Simulation summary

Calculations on a neutral antimony vacancy (V_Sb) (site 3 of 3) in BiSbTe2 (space group #156) (36-atom cell, μi = μi(pure element)) with PBE+D3(BJ) (remark: doubtful) yield a ΔEf of 2.06 eV.
Calculations on a neutral oxygen vacancy (V_O) (site 22 of 24) in Ti5La4Te3O24 (space group #1) (36-atom cell, μi = μi(pure element)) with DFT-r2SCAN (remark: doubtful: it includes the strain energy of another functional's geometry) yield a ΔEf of 2.42 eV.
Calculations on a neutral selenium vacancy (V_Se) (6-fold site) in a sheet of yttrium sesquiselenide (Y2Se3) (supercell of 35 atoms, under yttrium-rich conditions) with DFT-PBE yield a ΔEf of 1.17 eV.
Calculations on a neutral carbon vacancy (V_C) in NbCrC2 (space group #166) (28-atom cell, μi = μi(pure element)) with DFT-PBEsol (remark: doubtful: it includes the strain energy of another functional's geometry) yield a ΔEf of -0.44 eV.
With DFT (LDA), we obtain for a neutral Ga-on-Co antisite in Heusler Co2MnGa (space group Fm-3m) (32-atom cell, from the pure elements) (remark: doubtful: it includes the strain energy of another functional's geometry) a ΔEf of 0.73 eV.
Calculations on a neutral oxygen vacancy (V_O) (site 1 of 2) in strontium titanium oxide (SrTiO3) (space group #38) (40-atom cell, μi = μi(pure element)) with rev-vdW-DF2 (remark: doubtful: it includes the strain energy of another functional's geometry) yield a ΔEf of 5.59 eV.
Calculations on a neutral nitrogen vacancy (V_N) (next to 3 Hf and 3 Zr) in Zr2HfCN2 (space group #156) (24-atom cell, μi = μi(pure element)) with vdW-DF-C09 (remark: doubtful: it includes the strain energy of another functional's geometry) yield a ΔEf of 4.19 eV.
Calculations on a neutral Se interstitial in HfSSe (space group P3m1) (under +1.5% of biaxial strain in the (0001) plane, 27-atom cell, from the pure elements) with DFT (LDA) (remark: doubtful: it includes the strain energy of another functional's geometry) yield a ΔEf of 1.57 eV.
With SevenNet-l3i5 (machine-learned potential), we obtain for a neutral F vacancy in RbCaF3 (space group Pm-3m) (40-atom cell, from the pure elements) a ΔEf of 4.77 eV.
With DFT-PBEsol, we obtain for a neutral manganese vacancy (V_Mn) in RhMnLiO4 (space group #74) (28-atom cell, μi = μi(pure element)) a ΔEf of 5.66 eV.
With MACE-MPA-0 (machine-learned potential), we obtain for a neutral Si vacancy in Si2CN4 (space group Aea2) (28-atom cell, from the pure elements) a ΔEf of 10.24 eV.
Calculations on a neutral Si vacancy in ZrSiC2 (space group R3m) (64-atom cell, from the pure elements) with SevenNet-l3i5 (machine-learned potential) yield a ΔEf of 5.17 eV.
With r2SCAN+D3(BJ)-ATM+SOC, we obtain for a neutral carbon antisite on the germanium site (C_Ge) in Si2CGe (space group #115) (32-atom cell, μi = μi(pure element)) (remark: doubtful: it includes the strain energy of another functional's geometry) a ΔEf of -0.80 eV.
Calculations on a neutral oxygen vacancy (V_O) (next to 1 Cu, 2 Ga and 1 In) in GaInCu2O4 (space group #51) (32-atom cell, μi = μi(pure element)) with DFT-r2SCAN yield a ΔEf of 4.02 eV.
With DFT-r2SCAN, we obtain for a neutral phosphorus vacancy (V_P) in SnSrP (space group #129) (24-atom cell, μi = μi(pure element)) (remark: doubtful: it includes the strain energy of another functional's geometry) a ΔEf of 1.22 eV.
With DFT (LDA), we obtain for a neutral tungsten vacancy (V_W) (next to 3 S and 3 Te) in W2S3Te (space group #156) (24-atom cell, μi = μi(pure element)) (remark: doubtful: it includes the strain energy of another functional's geometry) a ΔEf of 3.14 eV.